Calculated properties

orthorhombic TiMoZnAl (Pmmm) was studied in PBEsol, where its lowest optical-branch frequency at the BZ center (negative for an imaginary mode) equals 149.9 cm^-1, its EPC constant λ equals 0.426 and its mean free path l_e of conduction electrons at 300 K equals 7.189 nm. tetragonal SnCd2Hg2Se5 (I-4m2) was studied in PBEsol, where its lowest optical-branch frequency at the BZ center (negative for an imaginary mode) equals -26.14 cm^-1. Within AM05, cubic Pd3Ga (Pm-3m) is found to have a lowest optical-branch frequency at the BZ center (negative for an imaginary mode) of 129.1 cm^-1. Within PBEsol, rhombohedral ScTiP2 (R-3m) (at 20 GPa) is found to have a lowest optical-branch frequency at the BZ center (negative for an imaginary mode) of 265.4 cm^-1. Within LDA, orthorhombic RhGeO4 (Cmmm) is found to have a lowest optical-branch frequency at the BZ center (negative for an imaginary mode) of 94.27 cm^-1. Within r²SCAN, tetragonal Ga4BAs5 (I-4) is found to have a lowest optical-branch frequency at the BZ center (negative for an imaginary mode) of 102.6 cm^-1, a direction-averaged lattice contribution to the thermal conductivity at 300 K of 27.18 W/m·K, a κ_lat ⊥ c at 300 K of 26.84 W/m·K, a c-axis component of the lattice thermal conductivity tensor at 300 K of 27.87 W/m·K and a mean κ_lat of the monoisotopic crystal at T = 300 K of 27.74 W/m·K. WMoIrNi (Pmmm) was studied in HSE06, where its lowest optical-branch frequency at the BZ center (negative for an imaginary mode) equals 132.9 cm^-1. tetragonal BaYF5 (P4/mmm) (-1.5% biaxial strain in the (001) plane) was studied in r²SCAN+D3(BJ), where its lowest optical-branch frequency at the BZ center (negative for an imaginary mode) equals 97.04 cm^-1, its relative permittivity ε_r (electronic contribution, averaged over directions) equals 2.568, its n_∞ (orientational average) equals 1.603 and its signed birefringence (n_ε − n_ω) equals -0.022. monoclinic Ge2O3 (P21/c) was studied in r²SCAN, where its lowest optical-branch frequency at the BZ center (negative for an imaginary mode) equals 100.1 cm^-1, its relative permittivity ε_r (electronic contribution, averaged over directions) equals 5.367 and its n_∞ (orientational average) equals 2.317. Within r²SCAN, trigonal SnGeSi4 (P3m1) (+1.6% uniaxial strain along [0001], other dimensions held) is found to have a lowest optical-branch frequency at the BZ center (negative for an imaginary mode) of 42.85 cm^-1. Rb3Li2I5 (Imm2) (on the lattice of Cs3Li2I5) was studied in r²SCAN, where its lowest optical-branch frequency at the BZ center (negative for an imaginary mode) equals 14.22 cm^-1, its relative permittivity ε_r (electronic contribution, averaged over directions) equals 2.900 and its n_∞ (orientational average) equals 1.703. β-molybdenum diboride (R-3m) (at 10 GPa) was studied in PET-MAD-S 1.6 (machine-learned potential), where its lowest optical-branch frequency at the BZ center (negative for an imaginary mode) equals 192.5 cm^-1.